Calculated properties

## Sr₅CaO₆ (C2/m)
r2SCAN+D3(BJ) results
computed direct gap Eg,dir: 3.907 eV

## Sn₅S₆ (C2/m)
r2SCAN results
computed direct gap Eg,dir: 0.635 eV

## LiScSi₂O₆ clinopyroxene (C2/c), (001) surface, 10.1 Å slab
MS-PBEl results
computed direct gap Eg,dir: 3.337 eV

## InGa₂Al₂P₅ (I4̄m2), (100) surface, 7.8 Å slab
HSE06 results
computed direct gap Eg,dir: 2.298 eV